Relaxed structures from a DFT study of one Ta atom on free-standing pristine monolayer h-BN, at 4% biaxial tension

They can include metastable forms and reference structures, such as a clean host or a free molecule. Learned potentials proposed many of the starting structures, and made any amorphous part.

A slab (B36N36Ta, net moment 1 μB), relaxed in r2SCAN+rVV10:
73
Lattice="15.5963 0 0 -7.7981 13.5068 0 0 0 14" pbc="T T F"
N -5.175 11.989 6.047
N 5.172 11.989 6.047
B -6.457 12.747 6.043
B 6.454 12.747 6.043
N 1.321 0.73 6.07
N 3.909 0.748 6.074
N 6.501 0.749 6.077
N 9.093 0.749 6.077
N 11.684 0.748 6.074
N 14.272 0.73 6.07
B 2.621 1.504 6.09
B 5.206 1.501 6.08
B 7.797 1.501 6.08
B 10.388 1.501 6.08
B 12.972 1.504 6.09
N 2.6 3 6.101
N 5.2 3 6.086
N 7.797 3.001 6.083
N 10.394 3 6.086
N 12.993 3 6.101
N -0.001 3.051 6.112
B -1.293 3.767 6.096
B 1.29 3.767 6.096
B 3.898 3.751 6.092
B 6.498 3.751 6.086
B 9.096 3.751 6.086
B 11.696 3.751 6.092
N -1.304 5.266 6.082
N 1.301 5.266 6.082
N 3.899 5.252 6.087
N 6.498 5.251 6.088
N 9.096 5.251 6.088
N 11.695 5.252 6.087
B -2.601 6.006 6.083
B -0.001 6.01 6.081
B 2.598 6.006 6.083
B 5.197 5.999 6.087
B 7.797 5.999 6.089
B 10.397 6 6.087
N -2.601 7.505 6.081
N -0.001 7.509 6.079
N 2.598 7.505 6.081
N 5.197 7.501 6.086
N 7.797 7.5 6.091
N 10.397 7.501 6.085
B -3.898 8.25 6.082
B 3.896 8.25 6.082
B 6.496 8.247 6.09
B 9.098 8.247 6.09
B -1.3 8.255 6.079
B 1.298 8.255 6.079
N -3.895 9.749 6.076
N 3.893 9.749 6.076
N -1.299 9.754 6.075
N 1.297 9.754 6.075
N 6.496 9.75 6.092
N 9.098 9.75 6.092
B -5.189 10.495 6.074
B -2.596 10.502 6.073
B -0.001 10.504 6.075
B 2.593 10.502 6.073
B 5.186 10.495 6.074
B 7.797 10.483 6.11
N -2.592 12.003 6.07
N -0.001 12.005 6.075
N 2.589 12.003 6.07
N 7.797 12.007 6.104
B -3.884 12.75 6.063
B -1.296 12.756 6.075
B 1.294 12.756 6.075
B 3.881 12.75 6.063
B -0.001 1.55 6.3
Ta -0.002 0.078 7.957

A slab (B36N36Ta, net moment 3 μB), relaxed in r2SCAN+rVV10:
73
Lattice="15.5963 0 0 -7.7981 13.5068 0 0 0 14" pbc="T T F"
N 1.308 0.72 5.903
N 3.902 0.727 5.899
N 6.499 0.729 5.902
N 9.095 0.729 5.902
N 11.691 0.727 5.9
N 14.285 0.72 5.903
B -0.001 1.455 5.943
B 2.607 1.475 5.902
B 5.201 1.48 5.902
B 7.797 1.48 5.903
B 10.392 1.48 5.902
B 12.987 1.475 5.902
N -0.001 2.981 5.873
N 2.612 2.978 5.904
N 5.202 2.981 5.904
N 7.797 2.981 5.904
N 10.391 2.981 5.904
N 12.982 2.978 5.904
B -1.323 3.744 5.943
B 1.32 3.744 5.943
B 3.905 3.732 5.906
B 6.499 3.732 5.904
B 9.094 3.732 5.904
B 11.688 3.732 5.906
N -1.305 5.246 5.903
N 1.302 5.246 5.903
N 3.9 5.234 5.907
N 6.498 5.233 5.905
N 9.096 5.233 5.905
N 11.693 5.234 5.907
B -2.604 5.989 5.905
B -0.001 5.993 5.902
B 2.602 5.989 5.905
B 5.199 5.983 5.906
B 7.797 5.983 5.905
B 10.395 5.983 5.906
N -2.603 7.488 5.903
N -0.001 7.489 5.899
N 2.6 7.488 5.903
N 5.198 7.484 5.905
N 7.797 7.483 5.905
N 10.395 7.484 5.905
B -3.902 8.235 5.904
B -1.302 8.237 5.901
B 1.3 8.237 5.901
B 3.899 8.235 5.904
B 6.497 8.234 5.905
B 9.096 8.234 5.905
N -3.9 9.735 5.903
N -1.301 9.736 5.902
N 1.298 9.736 5.902
N 3.897 9.735 5.903
N 6.497 9.734 5.905
N 9.097 9.734 5.905
B -5.199 10.483 5.904
B -2.601 10.485 5.902
B -0.001 10.486 5.902
B 2.598 10.485 5.902
B 5.197 10.483 5.904
B 7.797 10.484 5.905
N -5.197 11.982 5.903
N -2.599 11.985 5.902
N -0.001 11.986 5.902
N 2.597 11.985 5.902
N 5.194 11.982 5.903
N 7.797 11.983 5.906
B -6.496 12.729 5.904
B -3.898 12.733 5.901
B -1.3 12.736 5.902
B 1.298 12.736 5.902
B 3.895 12.733 5.901
B 6.493 12.729 5.904
Ta 0 2.971 8.127

A slab (B36N36Ta, net moment 3 μB), relaxed in r2SCAN+rVV10:
73
Lattice="15.5963 0 0 -7.7981 13.5068 0 0 0 14" pbc="T T F"
N 1.29 0.756 5.873
N 3.903 0.752 5.902
N 6.493 0.755 5.903
N 9.088 0.755 5.904
N 11.682 0.755 5.903
N 14.272 0.752 5.903
B -0.032 1.518 5.943
B 2.611 1.519 5.942
B 5.196 1.506 5.904
B 7.79 1.506 5.904
B 10.385 1.506 5.904
B 12.979 1.506 5.905
N -0.014 3.02 5.904
N 2.593 3.02 5.903
N 5.191 3.008 5.906
N 7.789 3.007 5.905
N 10.386 3.007 5.905
N 12.984 3.008 5.907
B -1.314 3.764 5.906
B 1.289 3.767 5.902
B 3.893 3.764 5.905
B 6.489 3.758 5.906
B 9.088 3.757 5.905
B 11.686 3.758 5.906
N -1.312 5.262 5.904
N 1.289 5.263 5.9
N 3.891 5.263 5.903
N 6.489 5.258 5.905
N 9.088 5.258 5.906
N 11.686 5.258 5.906
B -2.611 6.01 5.905
B -0.012 6.012 5.902
B 2.591 6.012 5.902
B 5.19 6.01 5.904
B 7.788 6.008 5.906
B 10.387 6.008 5.906
N -2.609 7.509 5.904
N -0.01 7.511 5.903
N 2.589 7.511 5.903
N 5.188 7.509 5.904
N 7.788 7.508 5.906
N 10.387 7.508 5.906
B -3.909 8.257 5.905
B -1.31 8.259 5.904
B 1.289 8.26 5.903
B 3.889 8.259 5.903
B 6.487 8.257 5.904
B 9.088 8.258 5.906
N -3.906 9.756 5.904
N -1.309 9.759 5.903
N 1.289 9.76 5.902
N 3.887 9.759 5.902
N 6.485 9.756 5.904
N 9.088 9.757 5.907
B -5.205 10.504 5.906
B -2.607 10.507 5.902
B -0.009 10.51 5.902
B 2.588 10.51 5.902
B 5.186 10.507 5.902
B 7.784 10.504 5.906
N -5.199 12.001 5.904
N -2.605 12.008 5.9
N -0.009 12.01 5.902
N 2.588 12.01 5.902
N 5.184 12.008 5.9
N 7.778 12.001 5.903
B -6.509 12.736 5.943
B -3.901 12.757 5.902
B -1.306 12.761 5.902
B 1.289 12.761 5.903
B 3.885 12.761 5.902
B 6.48 12.757 5.902
Ta 1.29 0.763 8.127

A slab (B36N36Ta, net moment 3 μB), relaxed in r2SCAN+rVV10:
73
Lattice="15.5963 0 0 -7.7981 13.5068 0 0 0 14" pbc="T T F"
N 3.934 5.306 6.118
N 1.339 5.369 6.147
B 5.223 6.004 6.134
B 2.631 6.066 6.119
N 2.59 7.532 6.124
N 5.191 7.479 6.127
B 3.882 8.234 6.123
B 6.483 8.184 6.139
B 1.276 8.268 6.149
N 3.845 9.706 6.125
N 6.446 9.655 6.135
B 5.13 10.404 6.117
N 5.084 11.869 6.127
N 6.485 0.746 6.249
N 9.077 0.725 6.219
B 7.791 1.485 6.225
B 10.385 1.461 6.243
N 5.23 3.019 6.224
N 7.817 2.98 6.217
B 6.526 3.741 6.198
B 9.122 3.716 6.227
B 3.964 3.83 6.184
N 6.519 5.235 6.166
N 9.117 5.212 6.21
N 11.718 5.212 6.249
N -1.299 5.284 6.237
B -2.601 5.998 6.225
B 7.815 5.961 6.179
B 10.413 5.954 6.218
B 0.001 6.051 6.184
N 7.797 7.45 6.164
N -2.613 7.495 6.203
N -0.022 7.532 6.168
N 10.399 7.455 6.199
B -3.912 8.222 6.204
B 9.093 8.187 6.181
B -1.328 8.263 6.191
N -3.922 9.719 6.213
N 9.072 9.675 6.191
N -1.34 9.76 6.205
N 1.256 9.753 6.163
B -5.22 10.437 6.217
B 7.734 10.355 6.192
B -2.641 10.504 6.233
B -0.044 10.505 6.196
B 2.55 10.478 6.151
N -0.047 11.998 6.216
N 2.538 11.97 6.175
B 1.254 12.737 6.204
B 3.83 12.693 6.188
N 11.661 0.691 6.26
B 5.202 1.513 6.297
N 10.421 2.961 6.26
N 2.689 3.155 6.308
B 11.738 3.699 6.299
B 1.395 3.931 6.316
N 7.689 11.822 6.281
N -5.233 11.93 6.308
N -2.652 12.013 6.283
B 6.336 12.571 6.278
B -1.341 12.757 6.254
B 12.985 1.397 6.43
N 13.052 2.947 6.398
B -1.269 3.801 6.396
B -3.95 12.774 6.38
N 3.896 0.792 6.466
B -6.579 12.471 6.527
N 14.128 0.471 6.612
N 0.108 3.269 6.567
B 2.762 1.749 6.791
B 0.415 2.158 7.369
N 1.638 1.477 7.649
Ta 0.116 0.199 7.882

A slab (B36N36Ta, net moment 5 μB), relaxed in r2SCAN+rVV10:
73
Lattice="15.5963 0 0 -7.7981 13.5068 0 0 0 14" pbc="T T F"
Ta 0.346 1.079 5.958
N 14.104 0.569 6.381
B -6.534 12.597 6.361
N 7.725 11.881 6.494
B 6.386 12.606 6.5
N 11.635 0.706 6.644
B 12.927 1.431 6.585
N 3.933 5.298 6.648
B 5.223 6.012 6.65
N 5.196 7.491 6.648
N 7.797 7.47 6.649
B 6.49 8.213 6.643
B 9.094 8.214 6.647
N 6.461 9.689 6.625
N 9.081 9.701 6.621
B 5.15 10.428 6.63
B 7.758 10.412 6.587
B -5.214 10.462 6.643
N 5.113 11.905 6.606
N -5.219 11.95 6.609
B 3.839 12.703 6.633
N 6.486 0.743 6.688
N 9.068 0.728 6.674
B 5.203 1.506 6.725
B 7.783 1.488 6.678
B 10.362 1.472 6.67
N 5.229 3.017 6.698
N 7.809 2.987 6.674
N 10.403 2.974 6.672
N 13.022 2.962 6.694
B 6.521 3.748 6.675
B 9.107 3.73 6.671
B 11.709 3.72 6.685
B 3.968 3.82 6.694
N 6.515 5.245 6.659
N 9.108 5.227 6.668
N 11.706 5.223 6.686
N -1.299 5.258 6.716
N 1.331 5.321 6.683
B -2.607 5.995 6.688
B 0.003 6.026 6.696
B 2.629 6.044 6.655
B 7.809 5.98 6.659
B 10.402 5.974 6.673
N -2.609 7.488 6.677
N -0.014 7.509 6.676
N 2.594 7.517 6.653
N 10.397 7.47 6.665
B -3.91 8.23 6.672
B 3.889 8.238 6.651
B -1.32 8.251 6.677
B 1.284 8.255 6.665
N -3.914 9.725 6.674
N -1.327 9.747 6.677
N 1.267 9.743 6.666
N 3.859 9.716 6.65
B -2.63 10.497 6.682
B -0.034 10.496 6.676
B 2.562 10.477 6.657
N -2.635 12.002 6.701
N -0.037 11.992 6.681
N 2.549 11.973 6.656
B -1.333 12.749 6.695
B 1.259 12.735 6.671
B -3.941 12.757 6.718
N 3.904 0.772 6.824
N 2.692 3.123 6.806
B -1.297 3.778 6.795
B 1.395 3.872 6.8
N 0.083 3.14 6.988
B 2.724 1.653 7.128
N 1.492 1.242 7.749
B 0.401 2.087 8.042

A slab (B36N36Ta, net moment 3 μB), relaxed in r2SCAN+rVV10:
73
Lattice="15.5963 0 0 -7.7981 13.5068 0 0 0 14" pbc="T T F"
B -0.003 3.11 5.979
Ta -0.002 1.174 6.728
N -0.001 3.175 7.575
N 1.529 0.626 7.792
N 14.064 0.626 7.793
B -1.345 3.802 7.845
B 1.342 3.801 7.845
B 2.715 1.469 7.915
B 12.879 1.469 7.915
N 2.627 2.989 7.92
N 12.966 2.989 7.92
N 7.797 11.993 7.92
B -6.412 12.675 7.933
B 6.409 12.675 7.933
N 3.979 0.72 8.007
N 6.52 0.724 8.019
N 9.074 0.724 8.02
N 11.614 0.72 8.008
B 5.246 1.482 8.012
B 7.797 1.482 8.016
B 10.347 1.482 8.012
N 5.217 2.984 8.001
N 7.797 2.983 8.011
N 10.376 2.984 8.002
B 3.918 3.739 7.976
B 6.505 3.737 8.005
B 9.088 3.737 8.005
B 11.675 3.739 7.976
N 3.911 5.24 7.993
N 6.502 5.236 8.001
N 9.091 5.236 8.002
N 11.683 5.24 7.994
N -1.324 5.273 7.983
N 1.321 5.273 7.983
B -2.619 6.002 8.001
B -0.001 6.002 7.984
B 2.616 6.002 8.001
B 5.206 5.985 8
B 7.797 5.984 8
B 10.388 5.985 8
N -2.606 7.49 8.013
N -0.001 7.49 8.008
N 2.603 7.49 8.013
N 5.201 7.484 8.005
N 7.797 7.484 7.996
N 10.393 7.484 8.005
B -3.9 8.226 8.011
B -1.302 8.232 8.012
B 1.3 8.232 8.012
B 3.897 8.226 8.01
B 6.499 8.23 7.996
B 9.095 8.23 7.996
N -3.886 9.716 8.016
N -1.296 9.727 8.018
N 1.294 9.727 8.018
N 3.884 9.716 8.016
N 6.494 9.729 7.988
N 9.099 9.729 7.988
B -5.176 10.45 8.01
B -2.589 10.471 8.019
B -0.001 10.476 8.018
B 2.586 10.471 8.019
B 5.174 10.45 8.01
B 7.797 10.477 7.96
N -5.147 11.932 8.015
N 5.144 11.932 8.016
N -2.576 11.97 8.021
N -0.001 11.975 8.02
N 2.573 11.97 8.021
B -3.855 12.717 8.014
B -1.286 12.729 8.02
B 1.284 12.729 8.02
B 3.853 12.717 8.014

A slab (B36N36Ta, net moment 3 μB), relaxed in r2SCAN+rVV10:
73
Lattice="15.5963 0 0 -7.7981 13.5068 0 0 0 14" pbc="T T F"
B -6.565 12.665 5.644
B -5.232 10.486 5.75
N 5.097 11.912 5.742
N 7.721 11.921 5.733
N -5.243 11.99 5.728
N 14.082 0.579 5.82
N 6.493 0.746 5.771
N 9.056 0.734 5.759
N 11.609 0.713 5.761
B 12.892 1.445 5.792
B 5.22 1.507 5.833
B 7.778 1.495 5.764
B 10.341 1.482 5.762
N 5.218 3.017 5.816
N 7.794 2.995 5.769
N 10.381 2.984 5.767
N 12.988 2.97 5.787
N 0.052 3.146 5.823
B 9.089 3.741 5.767
B 11.687 3.731 5.775
B -1.305 3.779 5.794
B 3.937 3.802 5.818
B 6.505 3.754 5.781
N 9.09 5.239 5.766
N 11.685 5.236 5.771
N -1.32 5.269 5.776
N 1.314 5.315 5.785
N 3.91 5.286 5.758
N 6.498 5.252 5.765
B -2.624 6.004 5.772
B -0.014 6.025 5.773
B 2.607 6.037 5.77
B 5.202 6.009 5.757
B 7.792 5.99 5.764
B 10.385 5.986 5.767
N -2.627 7.501 5.768
N -0.03 7.513 5.764
N 2.578 7.515 5.761
N 5.179 7.494 5.755
N 7.782 7.484 5.761
N 10.379 7.486 5.764
B -3.927 8.245 5.767
B 3.871 8.238 5.757
B 6.474 8.222 5.76
B 9.078 8.228 5.761
B -1.334 8.256 5.765
B 1.269 8.255 5.762
N -3.933 9.745 5.765
N 1.254 9.745 5.761
N 3.845 9.719 5.754
N 6.451 9.705 5.762
N 9.066 9.724 5.755
N -1.341 9.753 5.764
B 5.134 10.436 5.751
B 7.749 10.433 5.765
B -2.64 10.505 5.768
B -0.044 10.498 5.765
B 2.548 10.48 5.757
N -2.64 12.008 5.788
N -0.045 11.995 5.768
N 2.536 11.976 5.757
B 6.364 12.627 5.751
B 1.247 12.74 5.762
B 3.82 12.71 5.755
B -3.93 12.774 5.84
B -1.335 12.753 5.781
B 1.352 3.85 5.861
N 3.945 0.766 5.973
N 2.659 3.089 5.96
Ta 0.27 1.23 6.289
B 2.852 1.661 6.462
N 2.002 1.304 7.555
B 0.927 1.207 8.356

A slab (B36N36Ta, net moment 3 μB), relaxed in r2SCAN+rVV10:
73
Lattice="15.5963 0 0 -7.7981 13.5068 0 0 0 14" pbc="T T F"
B 0 2.573 6.103
Ta 0 0.603 6.256
N -0.001 3.327 7.278
N 1.462 0.595 7.611
N 14.133 0.595 7.61
B 2.633 1.473 7.712
B 12.962 1.473 7.712
N 2.597 3.012 7.724
N 12.998 3.012 7.723
B -1.347 3.857 7.652
B 1.345 3.857 7.652
N 3.934 0.734 7.831
N 11.66 0.734 7.831
B 5.215 1.49 7.846
B 10.379 1.49 7.846
N 5.202 2.993 7.838
N 10.393 2.993 7.838
B 3.899 3.746 7.812
B 11.696 3.747 7.811
B 7.797 10.466 7.848
N 7.797 11.975 7.823
B -6.411 12.665 7.82
B 6.41 12.664 7.82
N 6.507 0.739 7.864
N 9.087 0.739 7.864
B 7.797 1.492 7.862
N 7.797 2.991 7.856
B 6.498 3.741 7.852
B 9.097 3.741 7.852
N 6.5 5.24 7.858
N 9.095 5.24 7.858
N -1.326 5.315 7.854
N 1.325 5.315 7.855
N 3.904 5.253 7.853
N 11.69 5.253 7.853
B -2.622 6.03 7.878
B -0.001 6.041 7.861
B 2.621 6.03 7.879
B 5.203 5.991 7.864
B 7.797 5.986 7.862
B 10.392 5.991 7.864
N -2.606 7.513 7.892
N -0.001 7.522 7.889
N 2.605 7.513 7.893
N 5.199 7.489 7.877
N 7.797 7.483 7.867
N 10.395 7.489 7.877
B -3.901 8.241 7.887
B 3.899 8.241 7.887
B 6.499 8.23 7.873
B 9.096 8.23 7.873
B -1.304 8.26 7.893
B 1.302 8.26 7.893
N -3.885 9.725 7.891
N 3.884 9.725 7.892
N 6.494 9.725 7.87
N 9.101 9.725 7.87
N -1.297 9.75 7.891
N 1.295 9.75 7.891
B -5.176 10.453 7.892
B -2.592 10.49 7.89
B -0.001 10.5 7.888
B 2.591 10.49 7.89
B 5.174 10.453 7.892
N -5.144 11.926 7.897
N 5.142 11.926 7.896
N -2.582 11.988 7.88
N -0.001 11.996 7.879
N 2.58 11.988 7.88
B -3.871 12.729 7.87
B -1.292 12.746 7.874
B 1.29 12.746 7.874
B 3.869 12.729 7.87
